Simulation summary

Formula	Space group	Case	Method	Remark	Volume [Å³ per atom]
MgSn4Te5	I4/m	-	MACE-MPA-0 (machine-learned potential)	-	32
BiNdTe	P4/nmm	-	DFT-PBEsol	doubtful: the run may have ended in a false, metastable or unconverged electronic or spin state	30
Hf2ZrSnS8	P2/m	-	r²SCAN+D3(BJ)	-	23
Cl4H2Si2	P2_1/c	-	SevenNet-0+D3(BJ) (machine-learned potential)	-	23
chalcopyrite magnesium germanium phosphide	-	-	DFT-HSE06	-	22
NaZnCoH6	P312	-	HSEsol	-	9
Sr2BaBN3	P4/mmm	-	MACE-MPA-0 (machine-learned potential)	-	19
Co4Fe4Ga4NbTa3	P-43m	pressurized to 2 GPa	DFT-PBEsol	-	12